DFT results

* IrMg4Ca [Pmma, no. 51]: r2SCAN (remark: metallic, and in good metals electrons carry most of the heat) B/G ratio 1.78, longitudinal sound velocity vL 4.46 km s⁻¹, transverse wave speed cT 2.53 km s⁻¹, Debye-averaged speed of sound 2.81 km s⁻¹, θ_Debye 294 K, κ_min 0.65 W/(m K)
* RhMgBi2O6 [P21/c, no. 14]: r2SCAN B/G ratio 1.66, longitudinal sound velocity vL 4.74 km s⁻¹, transverse wave speed cT 2.74 km s⁻¹, Debye-averaged speed of sound 3.04 km s⁻¹, θ_Debye 393 K, κ_min 1.1 W/(m K)
* Re2Cd2O7 [Fd-3m, no. 227]: r2SCAN B/G ratio 1.99, longitudinal sound velocity vL 5.82 km s⁻¹, transverse wave speed cT 3.19 km s⁻¹, Debye-averaged speed of sound 3.56 km s⁻¹, θ_Debye 461 K, κ_min 1.3 W/(m K) [observed: Debye temperature = 458 K]
* Zr5CS5 [C2/m, no. 12]: r2SCAN (remark: metallic, and in good metals electrons carry most of the heat) B/G ratio 1.53, longitudinal sound velocity vL 6.20 km s⁻¹, transverse wave speed cT 3.66 km s⁻¹, Debye-averaged speed of sound 4.06 km s⁻¹, θ_Debye 458 K, κ_min 1.1 W/(m K)
* Zr6Ba2O13 [C2/m, no. 12]: r2SCAN (remark: metallic, and in good metals electrons carry most of the heat) B/G ratio 2.44, longitudinal sound velocity vL 5.86 km s⁻¹, transverse wave speed cT 3.01 km s⁻¹, Debye-averaged speed of sound 3.38 km s⁻¹, θ_Debye 405 K, κ_min 1.1 W/(m K)
* C14H12CdO8S [P2/c, no. 13]: r2SCAN+rVV10 B/G ratio 2.95, longitudinal sound velocity vL 3.59 km s⁻¹, transverse wave speed cT 1.74 km s⁻¹, Debye-averaged speed of sound 1.95 km s⁻¹, θ_Debye 269 K, κ_min 0.84 W/(m K)
* Sr2MgIn [Cmcm]: r2SCAN (remark: metallic, and in good metals electrons carry most of the heat) B/G ratio 1.56, longitudinal sound velocity vL 3.67 km s⁻¹, transverse wave speed cT 2.16 km s⁻¹, Debye-averaged speed of sound 2.39 km s⁻¹, θ_Debye 218 K, κ_min 0.42 W/(m K)
* Cr5NaSe8 [C2/m, no. 12]: r2SCAN B/G ratio 1.81, longitudinal sound velocity vL 4.17 km s⁻¹, transverse wave speed cT 2.36 km s⁻¹, Debye-averaged speed of sound 2.62 km s⁻¹, θ_Debye 281 K, κ_min 0.64 W/(m K)